{"formula": "Zr on Mo's site in free-standing monolayer 2H-MoSe2", "xc": "HSE06 hybrid DFT", "remark": "such values missed their lab check", "donor level (+/0) above Ev [eV]": -0.02, "donor ionization energy (+/0) [eV]": 2.00, "position of the +1/0 defect transition level relative to E_vac [eV]": -5.75, "acceptor ionization energy (0/−) [eV]": 0.74, "acceptor level (0/−) below Ec [eV]": 1.23, "position of the 0/-1 defect transition level relative to E_vac [eV]": -4.98}
{"formula": "HfZrO4", "sg": "Pc", "case": "Al on Hf's site next to C on O's site, an ordered alloy, in its lowest form at each charge", "xc": "r2SCAN meta-GGA", "remark": "the pair may not be bound; its two charges lie on unlike sites or axes; not checked against measurements", "transition level (0/3−) above Ev [eV]": 2.76, "∂(ε(0/-3) − E_VBM)/∂P [meV/GPa]": 6, "rate of change with pressure of EC − ET for the (0/-3) level [meV/GPa]": 7}
{"formula": "c-silicon", "case": "Zn in an interstitial position, global-minimum configuration found for each charge state", "xc": "DD-r2SCAN", "double donor level (2+/+) above Ev [eV]": 0.23, "∂(ε(+2/+1) − E_VBM)/∂P [meV/GPa]": -1, "rate of change with pressure of EC − ET for the (+2/+1) level [meV/GPa]": -16}
{"formula": "B-tantalum(V) oxide", "sg": "C2/c", "case": "Y dopant on a Ta site", "xc": "r2SCAN with HSE06 band edges + a polaron self-interaction correction", "remark": "a charge may not be stable; less sure for a partly filled d or f shell; the host's gap is unsure; the carriers probably lie mostly on the host's atoms", "double acceptor level (−/2−) above Ev [eV]": 1.18, "double acceptor level (−/2−) below Ec [eV]": 3.56}
{"formula": "α-Al2O3", "sg": "R-3c", "case": "Si on Al's site, in its lowest form at each charge", "xc": "DD-r2SCAN", "remark": "not checked against measurements", "transition level (+/−) above Ev [eV]": 8.44, "∂(ε(+1/-1) − E_VBM)/∂P [meV/GPa]": 36, "rate of change with pressure of EC − ET for the (+1/-1) level [meV/GPa]": 14}
{"formula": "baddeleyite-type hafnium dioxide", "case": "Zr dopant on a Hf site", "xc": "r2SCAN with HSE06 band edges", "remark": "less sure for a partly filled d or f shell; the host's gap may be too narrow", "acceptor ionization energy (0/−) [eV]": 5.38, "acceptor level (0/−) below Ec [eV]": 0.31}
{"formula": "Fe_Mo in free-standing monolayer 2H-MoS2", "xc": "r2SCAN+rVV10", "remark": "such values missed their lab check", "acceptor ionization energy (0/−) [eV]": 1.36, "acceptor level (0/−) below Ec [eV]": 0.41, "position of the 0/-1 defect transition level relative to E_vac [eV]": -4.80, "double acceptor level (−/2−) above Ev [eV]": 2.23, "double acceptor level (−/2−) below Ec [eV]": -0.46, "position of the -1/-2 defect transition level relative to E_vac [eV]": -3.93}
{"formula": "nickel interstitial in hydrogenated SiCN glass, 39 at.% hydrogen", "case": "average of the lowest-energy sites of the cells", "xc": "HSE06 on r2SCAN geometries", "remark": "not checked against measurements; the glass is a bond-switching model; charge or spin leaves the guest in some cells; an electronic state is unsure; this method may prefer other sites; inside a band", "triple donor level (3+/2+) above Ev [eV]": -0.77}
{"formula": "beta-silicon carbide", "case": "Sc dopant on a C site", "xc": "G0W0 from r2SCAN + r2SCAN relaxation energies", "remark": "less sure for a partly filled d or f shell; a charge may not be stable; an unsure finite-size correction; not converged with the cell's size; not checked against measurements", "transition level (4+/3+) above Ev [eV]": 0.14}
{"formula": "beta-Si3N4", "sg": "P63/m", "case": "interstitial N, net spin 1 μB at charge 0 and 0 μB at charge -1, in a metastable form at charge 0", "xc": "HSE06 hybrid DFT", "acceptor ionization energy (0/−) [eV]": 1.84, "acceptor level (0/−) below Ec [eV]": 3.93}
{"formula": "Zr adatom on freestanding monolayer 1T-ZrSe2", "xc": "dielectric-dependent range-separated hybrid r2SCAN", "remark": "such values missed their lab check", "acceptor ionization energy (0/−) [eV]": 1.34, "acceptor level (0/−) below Ec [eV]": 0.48, "position of the 0/-1 defect transition level relative to E_vac [eV]": -5.15, "double acceptor level (−/2−) above Ev [eV]": 1.58, "double acceptor level (−/2−) below Ec [eV]": 0.24, "position of the -1/-2 defect transition level relative to E_vac [eV]": -4.91}
{"formula": "tetragonal rutile stannic oxide", "case": "Ir dopant on a Sn site", "xc": "DD-RSH-CAM", "remark": "spin-orbit coupling matters here, and is left out; less sure for a partly filled d or f shell; a charge may not be stable; the carriers may be the host's own; the host's gap may be too wide", "triple donor level (3+/2+) above Ev [eV]": 0.21, "triple donor level (3+/2+) below Ec [eV]": 3.93}
{"formula": "wurtzite indium(III) nitride", "sg": "P63mc", "case": "Na in an interstitial position", "xc": "DD-RSH-CAM + a hydrogenic model with r2SCAN's band mass", "remark": "an unsure finite-size correction; a lower state may be missing; this method missed its lab check", "donor level (+/0) above Ev [eV]": 0.68, "donor ionization energy (+/0) [eV]": 0.00}
{"formula": "wurtzite cadmium selenide", "sg": "P63mc", "case": "H dopant on a Se site", "xc": "r2SCAN+rVV10 with HSE06 band edges + a hydrogenic model with r2SCAN's band mass", "remark": "spin-orbit coupling matters here, and is left out; this method missed its lab check", "donor level (+/0) above Ev [eV]": 1.57, "donor ionization energy (+/0) [eV]": 0.02}
{"formula": "one additional Cu atom in an sp²-bonded amorphous BN network", "case": "average of the lowest-energy sites of the cells", "xc": "r2SCAN+rVV10 on r2SCAN geometries", "remark": "not checked against measurements; the glass is a bond-switching model; the guest binds to a flaw of the glass in some cells; a charge between them is left out, as it didn't stay on the guest", "transition level (+/−) above Ev [eV]": 1.70}
{"formula": "α-GeTe", "sg": "R3m", "case": "Bi on Te's site", "xc": "HSE06 + a hydrogenic model with r2SCAN's band mass", "remark": "spin-orbit coupling matters here, and is left out; this method missed its lab check", "acceptor ionization energy (0/−) [eV]": 0.00, "acceptor level (0/−) below Ec [eV]": 0.73}
{"formula": "O on S's site in free-standing monolayer GeS (puckered)", "xc": "dielectric-dependent range-separated hybrid r2SCAN", "remark": "such values missed their lab check", "acceptor ionization energy (0/−) [eV]": 2.92, "acceptor level (0/−) below Ec [eV]": 0.54, "position of the 0/-1 defect transition level relative to E_vac [eV]": -3.23}
{"formula": "sinoite (disilicon dinitride oxide)", "case": "Sb dopant on a Si site, global-minimum configuration found for each charge state", "xc": "DD-r2SCAN", "remark": "not checked against measurements", "acceptor ionization energy (0/−) [eV]": 4.31, "∂(ε(0/-1) − E_VBM)/∂P [meV/GPa]": 29, "rate of change with pressure of EC − ET for the (0/-1) level [meV/GPa]": 35}
{"formula": "quartz (silicon dioxide)", "sg": "P3221", "case": "complex of H in an interstitial position and F in an interstitial position, global-minimum configuration found for each charge state", "xc": "r2SCAN meta-GGA", "remark": "one charge would lose its carrier to a band; not checked against measurements", "donor level (+/0) above Ev [eV]": -0.61, "∂(ε(+1/0) − E_VBM)/∂P [meV/GPa]": 137, "rate of change with pressure of EC − ET for the (+1/0) level [meV/GPa]": -44}
{"formula": "N_O in amorphous In-Ga-Zn-O (In:Ga:Zn = 2:1:2)", "case": "original O-site coordination: 1 Ga + 3 Zn at 1.90, 2.05, 2.05 and 2.05 Å, respectively", "xc": "r2SCAN meta-GGA", "remark": "a learned potential made the glass; not checked against measurements, and a related check on crystals missed; one site in one model", "transition level (+/−) above Ev [eV]": 1.21}
{"formula": "wurtzite gallium(III) nitride", "case": "complex of a Ga monovacancy and a F dopant on a N site, spin state with total moment 1 μB for defect charge +2 and 2 μB for defect charge +1", "xc": "HISS", "remark": "the spin is unsure; may be a broken-symmetry spin state; this method missed its lab check", "double donor level (2+/+) above Ev [eV]": 1.00, "double donor level (2+/+) below Ec [eV]": 3.06}
{"formula": "Hf vacancy (V_Hf) in an unsupported 1T-HfS2 monolayer", "xc": "r2SCAN+rVV10", "remark": "the same atoms are lower as another defect; such values missed their lab check", "transition level (2+/0) above Ev [eV]": -0.11, "transition level (2+/0) below Ec [eV]": 1.73, "position of the +2/0 defect transition level relative to E_vac [eV]": -6.82}
{"formula": "baddeleyite (zirconium oxide)", "case": "complex of an O monovacancy and a Ge dopant on a Zr site, global-minimum configuration found for each charge state", "xc": "DD-r2SCAN", "remark": "its two charges lie on unlike sites or axes; not checked against measurements", "transition level (2+/0) above Ev [eV]": 3.55, "∂(ε(+2/0) − E_VBM)/∂P [meV/GPa]": 20, "rate of change with pressure of EC − ET for the (+2/0) level [meV/GPa]": -18}
{"formula": "ordered Ge0.25Si0.75", "sg": "P-4m2", "case": "P dopant on a Si site, chemically ordered alloy, 1c position with a first shell of 4 Si at a mean radius of 2.36 Å", "xc": "DD-RSH-CAM + a hydrogenic model with r2SCAN's band mass", "remark": "this method missed its lab check", "donor level (+/0) above Ev [eV]": 0.87, "donor ionization energy (+/0) [eV]": 0.03}